With HSE06 (partly with r²SCAN force constants) + T-matrix and Boltzmann transport, we obtain for a Ta-on-In substitution in cubic InP (space group F4̄3m) (charge q = 0, 2S = 2, n_def = 1×10²⁰ cm⁻³) (remark: the same calculation in r2SCAN missed its lab check; leaves out scattering by the defect's spin or reorientation; from a small supercell, whose images affect the defect strongly) a κ_lat(200 K) of 64.3 W/m·K, a κ_lat(400 K) of 33.9 W/m·K and a κ_lat(600 K) of 22.0 W/m·K.
Calculations on a neutral Be atom interacting with a neutral Cd atom in vacuum (lowest electronic state found, relative to the separated-atom limit) with scalar-relativistic PBE0 (remark: not checked against measurements) yield an interatomic potential energy U(r) at r = 0.125 Å of 8805.5 eV, an interatomic potential energy U(r) at r = 0.15 Å of 6399.5 eV, an interatomic potential energy U(r) at r = 0.2 Å of 3795.7 eV, an interatomic potential energy U(r) at r = 0.25 Å of 2432.0 eV, an interatomic potential energy U(r) at r = 0.3 Å of 1608.8 eV and an interatomic potential energy U(r) at r = 0.35 Å of 1098.6 eV.
With LC-ωPBE-D3(BJ)/SMD//B3LYP-D4, we obtain for the Ge(OH)₂F-SiH₃ + H₂O₂ reaction in water (Ge–Si bond oxidation, cluster model of SiGe) (stepwise oxidative pathway, 1 M etchant, 3 added explicit waters) (remark: this method missed its lab check; the change with temperature is unreliable; ωB97M-V's barriers for Ge and SiGe are far above those from measured etch rates) a lg(k/s⁻¹) per bond from Eyring theory at 80 °C and c(etchant) = 1 mol/L of -3.5.
Calculations on a surface Ru atom (bonded to 6 Al and 4 Ru, and to C of the adsorbate; 0.1 Å above the adsorbate-free surface's top heavy atom; Ru-Al 2.54 to 2.64 Å, Ru-Ru 2.92 to 3.11 Å, Ru-adsorbate C 2.29 Å) beside reacted W(CO)6 (split into C4O4W (on Al and Ru) and 2 × CO (on Ru)) on clean RuAl(110) (surface concentration Γ = 1.00 nm⁻²) with PBEsol ΔSCF on r²SCAN+rVV10 geometries (remark: its lab check passed, but had no case like this; its calibration, in a metal, may not carry over; other products may be lower) yield an EB(Ru 3d5/2) (EF = 0, calibrated to one experimental line) of 278.61 eV.
Calculations on gaseous CrCl2 (name: chromium dichloride) with ωB97M-V//ωB97X-D3(BJ) yield a Cr 3d component of the MO emptied upon vertical ionization of 62 %, a Cr 4s component of the MO emptied upon vertical ionization of 17 %, a Cl 3p component of the MO emptied upon vertical ionization of 16 % and an rms radius of the hole orbital for vertical ionization of 1.3 Å.
With rev-vdW-DF2, we obtain for CH₂CH adsorbed on Rh(111) already carrying 6.0 CH₃C adsorbates per square nanometre (slab cell with a surface area of 1.01 nm²) (remark: this method missed its lab check on clean surfaces) a formation energy (reference species: CH₄(g), H₂(g)) of 1.85 eV and a change in adsorbate binding energy from the clean surface (positive = weakened, negative = strengthened) of 0.31 eV.
With optB88-vdW//rev-vdW-DF2, we obtain for H₂ adsorbed on the Ru(0001) surface with 2.5 preadsorbed EtCp ligands per nm² (slab cell with a surface area of 1.59 nm²) (remark: the same calculation in rev-vdW-DF2 missed its lab check on clean surfaces; an adsorbed state may be short-lived; only a state on top of the layer, and a chemisorbed one may have been missed) a chemisorption or physisorption energy (negative if bound) of -0.14 eV.
With TASK on r²SCAN geometries, we obtain for crystalline InGaZnO₄ (R3m) containing 7.7×10²⁰ cm⁻³ of substitutional Sb on 6.25% of the In positions (crystal with separate Ga and Zn layers, neutral dopants in a periodic supercell, undoped r2SCAN lattice parameters, without SOC) (remark: not checked against measurements; one dopant per cell can't show mixed charge states) a number of mobile carriers per dopant in the bands of the host of 0.00.
Calculations on gaseous IrO2H2 (name: dihydridodioxoiridium) with ωB97M-V//ωB97X-D3(BJ) (remark: not checked against measurements; spin-contaminated) yield an EA_v of 1.60 eV.
With PBEsol ΔSCF on HSE06 geometries, we obtain for a Si atom (bonded to 4 O at 1.62 to 1.65 Å; 3.9 Å from the defect's centre; 2.3 Å into the amorphous SiO2 from the interface) at interstitial H (charge +1; 5.4 Å into the amorphous SiO2 from the interface) in a stack of atomistic model 2 of SiO₂ on the (001) surface of silicon (remark: atoms' shifts narrowly missed their lab check; one small model of the interface; the frozen core made Si's shifts 12% too large in test molecules) a Si 2p binding energy shift with respect to the same atom without the defect of 0.59 eV, a ΔEB^initial(Si 2p) vs. the same atom without the defect of 0.61 eV and a Si 2p ΔBE, final-state part (with defect minus without, same atom) of -0.02 eV.
With HSE06 on r²SCAN geometries, we obtain for an O atom (bonded to 1 Ga and 3 Zn at 1.92 to 2.08 Å) in a-Ga-Zn-O (cation ratio Ga:Zn = 1:2) (non-defective cell, melt-quench realization 1) (remark: such values missed their lab check; a learned potential made the glass) an oxygen-17 quadrupolar coupling C_Q of -2.24 MHz.
Calculations on N_O in amorphous In-Ga-Zn-O (In:Ga:Zn = 2:1:2) (fourfold O site in the pristine host with Ga at 1.90 Å and Zn at 2.05, 2.05 and 2.05 Å, EF = EC, ½N₂ and ½O₂ as references) with HISS (remark: a learned potential made the glass; not checked against measurements, and a related check on crystals missed; one site in one model) yield an E_form, charge state +1 of 4.52 eV and an E_form, charge state -1 of 3.75 eV.
Calculations on the product complex of the gas-phase silylation ZrCl4 + SiHCl3 → Zr(SiCl3)Cl3 + HCl (singlet) with PBE0-D3(BJ)//ωB97X-D3(BJ) (remark: not checked against measurements) yield a relative enthalpy ΔH at 298 K (isolated reactants taken as zero) of 149.0 kJ/mol.
With r²SCAN, we obtain for an O atom (bonded to 2 In, 1 Ga and 1 Zn; 2.96 Å from the defect) at an O vacancy (charge +2; the missing O was bonded to 3 In and 1 Ga; nearest metals Ga at 2.2 Å, In at 2.2 Å, In at 2.3 Å, In at 2.6 Å and Ga at 3.4 Å) in amorphous InGaZnO4 (remark: such values missed their lab check; a learned potential made the glass) an oxygen-17 quadrupolar coupling C_Q of 1.19 MHz and an electric-field-gradient (EFG) asymmetry η of 0.12.
With r²SCAN, we obtain for O_N at the (101̄0) IDB* inversion domain boundary in aluminum nitride (AlN) (space group P6₃mc) (in the q = +1 charge state) a Bader charge of O at the site nearest the fault plane of -1.79 e, a d_min(O–X) at the site nearest the fault plane, X = any neighboring atom of 1.925 Å, a Q_Bader(O), far from the fault of -1.80 e and a nearest-neighbor distance of O far from the fault of 1.954 Å.
Calculations on structurally rearranged NH₂- and NH-functionalized amorphous Si₃N₄ with fluorine in place of 0.9 NH₂ groups per square nanometer (1.16 nm² slab cell) with r²SCAN+rVV10 (remark: one patch of a glass that a learned potential made) yield a mean Bader charge of added F bonded to 1 Si of -0.89 e and an average F–Si bond length of added F bonded to 1 Si of 1.608 Å.
Calculations on H diffusion along the Σ9 (114)[1-10] symmetric tilt grain boundary in bcc Mo with r²SCAN (remark: this method missed its lab check) yield a migration activation energy Em of the H interstitial along [11̄0] of 0.27 eV and a migration activation energy Em of the H interstitial along [221̄] of 0.99 eV.
With r²SCAN+rVV10, we obtain for the reaction Al(CH3)* + F* + CH4(g) → Al(CH3)2* + HF(g) at a top Al atom (originally bonded to 5 F) on α-AlF3(01-12) at its fivefold site (1.92 nm² cell) (remark: not checked against measurements; a state may be metastable) a ligand uptake energy (negative = exothermic) of 3.27 eV.
Calculations on the reaction O-H* + Hf(NMe2)4 → O-Hf(NMe2)3* + HNMe2 (Hf(NMe2)4 = tetrakis(dimethylamido)hafnium) at a full inhibitor layer of (dimethylamino)trimethylsilane (bound by SiMe3(NMe2) + H* → SiC3H9* + C2H7N; 2.5 per nm²), less one molecule per cell, on amorphous HfO2 with 6.7 OH per nm² (1.19 nm² cell) with HSE06-D3(BJ)//r²SCAN+rVV10 (remark: not checked against measurements; one patch of a glass that a learned potential made) yield a final-state energy with products adsorbed, relative to reactants at infinite separation of -1.58 eV and a reaction energy between isolated reactants and isolated products of -1.64 eV.
With optB88-vdW//rev-vdW-DF2, we obtain for the reaction TaCp(CO)4(g) + 5/3 [AlH(CH3)2]3(g) → Al3Ta(s) + 2 Al(CH3)3(g) + CpH(g) + 4 CO(g) + 4 CH4(g) (remark: this method missed its lab check, putting depositions too far uphill) a reaction energy (electronic) of 2.79 eV, a reaction Gibbs energy at 200 °C with all gaseous species at partial pressures of 1 bar of -2.45 eV, a reaction Gibbs energy at 300 °C with all gaseous species at partial pressures of 1 bar of -3.52 eV and a reaction Gibbs energy at 400 °C with all gaseous species at partial pressures of 1 bar of -4.56 eV.
Calculations on polar orthorhombic (Pca21) Hf0.5Zr0.5O2 with Al on 6.25% of the cation sites and compensating vacancies on 1.56% of the O sites ((111) film at +1% biaxial strain, one quasi-random Hf15Zr15Al2O63 cell, uniform polarization reversal through the tetragonal structure) with r²SCAN+rVV10 (remark: the tetragonal structure is distorted) yield a mean anion displacement relative to the cations of 0.446 Å and an effective charge of an anion over its travel of -1.95 e.
With r²SCAN+rVV10, we obtain for the reaction Al* + 3 F* + 2 CH4(g) → Al vacancy + AlF(CH3)2(g) + 2 HF(g) at a top Al atom (originally bonded to 3 F and 3 O) on F-terminated α-Al₂O₃(0001) (10.2 F/nm²) (1.37 nm² supercell with the surface rebuilt) (remark: this method missed its lab check on which materials etch; the starting site has a lower form; the surface has many rebuilt forms, and lower ones may exist) an overall reaction energy per removed atom of 8.53 eV.
Calculations on Ia-3 In₂O₃ containing 1.9×10²¹ Si atoms/cm³ in place of 6.25% of the In atoms (periodic neutral impurity centers of point group -3, first coordination shell of 6 O, pristine r2SCAN lattice vectors, non-SOC calculation) with HSE06 on r²SCAN geometries (remark: this method missed its lab check; another form is close in energy, and other methods may prefer it) yield a Burstein–Moss shift ΔEBM (undoped host, rigid bands, same electron concentration) of 1.735 eV, a rigid-band conductivity effective mass of the pure host at the same free-electron density of 0.440 mₑ and an unscreened ħω_p (undoped host, rigid bands, same electron concentration) of 2.45 eV.
With PBE0-D3(BJ)//ωB97X-D3(BJ), we obtain for the gas-phase ligand exchange CoCl2 + BH3 → CoHCl + BH2Cl (remark: not checked against measurements) a molar reaction enthalpy ΔrH at T = 298 K of 51.0 kJ/mol.